{"compound": "free-standing (001) slab of polar orthorhombic (Pca21) Hf0.5Zr0.5O2 with 6 cation layers", "system": "polar axis c, Hf and Zr in alternating planes, 1×2 cell, with 2 OH⁻ on the positive face and 2 H⁺ on the negative face, doped with 2 Nd for Hf and 1 O vacancy per 53 Å² cell, dopants in the middle layers", "method": "LDA on r2SCAN+rVV10 geometries", "remark": "not checked against measurements; the doped film is only metastable; includes a rearrangement of a face", "Nd substitution energy, hexagonal Nd2O3 consumed and monoclinic HfO2 produced [eV per Nd]": -0.086}